With HISS, we obtain for In₃N₂As (P3m1) a theoretical HOMO-LUMO gap of 0.000 eV.
Calculations on the point defect Hᵢ× in Cd₃Hg₃Se₂Te₄ (P1) (24 atoms per supercell) with LDA yield a theoretical HOMO-LUMO gap of 0.000 eV.
Calculations on a neutral As vacancy (site 2 of 3) in Al6P2As3Sb (Pmm2) (24-atom cell) with HSE06 yield a theoretical HOMO-LUMO gap of 0.000 eV.
Calculations on a vanadium-on-Ge substitution in GeO₂ (I4/m) (with 25% vanadium) with r²SCAN50 yield a theoretical HOMO-LUMO gap of 6.096 eV, a total magnetization of the cell of 1 μB and a highest spin magnetic moment among all atomic sites of 0.879 μB.
Calculations on the point defect Cr_Hg in stannite-type Cu₂HgSnTe₄ (1 out of 4) with r²SCAN+rVV10 yield a theoretical HOMO-LUMO gap of 0.000 eV.
Calculations on P substituting for Zn (4-fold site) in Zn2TiO4 (P4322) (1 in 8) with GW (G0W0 from r²SCAN) yield a theoretical HOMO-LUMO gap of 1.522 eV.
Calculations on the point defect Alᵢ× in Al₇P₅As₂ (R3m) (56 atoms per supercell) with PBEsol (remark: doubtful: the moment doesn't fit the electron count, so bands are partly filled on this k-mesh) yield a theoretical HOMO-LUMO gap of 0.000 eV.
Calculations on the point defect W_V in KVCl₆ (F4̄3m) (1 out of 4) with r2SCAN (remark: doubtful: the run may have ended in a false, metastable or unconverged electronic or spin state) yield a theoretical HOMO-LUMO gap of 0.000 eV.
Calculations on Ga substituting for Hg (next to 4 Se) in CdHg4SSe4 (F222) (1 in 12) with HSE06 yield a theoretical HOMO-LUMO gap of 0.000 eV.
With r²SCANh+SOC, we obtain for P substituting for N (site 3 of 4) in Ta2Nb5N7 (P-6m2) (4.76% P) (remark: doubtful) a theoretical HOMO-LUMO gap of 0.094 eV.
Calculations on the point defect Al_Sn (7-fold site) in Ru₃Sn₇ (Im3̄m) (1 out of 28) with HSE06 yield a theoretical HOMO-LUMO gap of 0.000 eV.
With PBEsol, we obtain for the point defect V_O× (site 2 of 2) in BaSr₇Ti₈O₂₄ (Pm3̄m) (40 atoms per supercell) a theoretical HOMO-LUMO gap of 0.000 eV.